B2 CoTi in Pm-3m, (110) surface, 8.4 Å film; MEAM (force field); surface energy 2.69 J m⁻²
InAlO3 in C2/m, No. 12; PBE0@PBE; calculated bandgap 5.08 eV
wurtzite ZnS in P63mc, (10-10) surface, 6.6 Å film; DFT-PBEsol; avg. NN distance rNN 2.243 Å; distance between the top and bottom atomic planes of the slab 4.744 Å; smallest interatomic separation 2.205 Å
WSSe in P-3m1, sheet, 3 layers; DFT (LDA) (remark: doubtful); CBM depth below vacuum 4.16 eV